Calculated properties

At the r2SCAN level, monoclinic Al2Cu2Rh (space group Cm, monoclinic) shows a N(E) within ~0.2 eV of EF of 0.305 states/eV per atom, a direction-averaged Drude plasma frequency of 5.171 eV and a bulk resistivity × MFP, directional mean of 12.54 10⁻¹⁶ Ω m².
At the r2SCAN level, tetragonal Zn2AuCaSi (space group I4mm, tetragonal) (ε = -3.6% along [100], all other strain components zero) (remark: without LO-TO splitting) shows a highest Γ-point phonon frequency of 352 cm-1.
According to SG4, Hf2MoN3 (space group Immm) has an E_f of -1.39 eV per atom.
According to HSE06, CsK2I3 (space group P-3m1) has a calculated energy gap of 4.84 eV.
According to rVV10, orthorhombic Lu2S2BrI (space group Pmm2, orthorhombic) has a harmonic mean of the directional hole effective masses of 0.494 m₀, a G_VRH of 18.26 GPa, an E_Hill of 44.57 GPa and a Poisson's ratio νH in the Hill approximation of 0.221.
At the r²SCAN+rVV10 level, hexagonal RhScMg (space group P-62m, hexagonal) shows a N(E) within ~0.2 eV of EF of 0.580 states/eV per atom.
At the HSE06 level, Ba3SrZn2Bi2Sb2 (space group Pm) shows a bulk modulus K of 32 GPa.
At the BEEF-vdW level, SrNi2SiGe (space group Fmm2) shows an average volume per atom of 17.7 Å³/atom.
At the CHGNet 0.3.0 (machine-learned potential) level, α-PbO2-type tin dioxide (biaxial ε∥ = +0.8%, (001) plane) shows a strain energy of 0.975 meV per atom and a mean in-plane stress (negative in compression) of 1.526 GPa.
At the RPA@r²SCAN level, NiAs-type NbS (space group P63/mmc) (started as NiAs type) (remark: doubtful: it includes the strain energy of another functional's geometry) shows an E_f of -1.15 eV per atom.
According to LDA, monoclinic In4Se5S (space group Cm, monoclinic) (ε = +2.4% along [010], all other strain components zero) has a calculated energy gap of 0.00 eV.
At the HSE06 level, tetragonal ZnRhHf4 (space group P4/mmm, tetragonal) (biaxial ε∥ = +1%, (001) plane) shows a N(E) within ~0.2 eV of EF of 0.430 states/eV per atom, a strain energy of 1.775 meV per atom and a mean in-plane stress (negative in compression) of 1.741 GPa.